DFT results

We ran DFT (PBEsol) on ClF2NTi2 in Pmmm (under uniaxial strain of -3% in the [010] direction, other dimensions fixed) and found that its density of states N(E) averaged over approximately E_F ± 0.2 eV is 0.444 states/eV per atom and its applied uniaxial stress (σ > 0 for tension) is -13.40 GPa.